Within r²SCAN+rVV10, Y-doped wurtzite GaN with Y on 50% of cation sites (stress-free, one quasi-random Ga24Y24N48 cell) is found to have a volume per cation of 28.66 Å³, an axial ratio of 1.456 and a mean dimensionless internal parameter, u of 0.4097.

The reaction N-H* + Mo(NMe2)4 → N-Mo(NMe2)3* + HNMe2 (Mo(NMe2)4 = tetrakis(dimethylamido)molybdenum) on β-Si3N4(0001) with 6.0 OH and 6.0 NH per nm² (1.50 nm² cell) was studied in HSE06-D3(BJ)//r²SCAN+rVV10 (remark: not checked against measurements; other bonds change too; the product isn't quite the equation's; the slab has a lower form), where its reaction energy including product desorption, relative to the separated reactants equals -0.17 eV.